With LAK with a full core hole on r²SCAN geometries, we obtain for an O atom (of a hydroxyl; neighbours Zn at 2.03 Å (which has 4 O), In at 2.19 Å (5 O), Zn at 2.42 Å (5 O); H at 0.977 Å; 0.98 Å from the defect) at interstitial H (charge +1; as a hydroxyl; nearest metals Ga at 2.3 Å, Zn at 2.5 Å, Zn at 2.5 Å, In at 2.6 Å and Zn at 2.7 Å) in a-InGaZnO4 (smeared by 1 eV, energy axis anchored to the peak position measured for ZnO) (remark: not checked against measurements; a learned potential made the glass) a σ_peak (O K-edge absorption, 1st of 2 peaks) of 1.34 Mb and an O K-edge XAS peak cross-section (peak 2 of 2) of 0.88 Mb.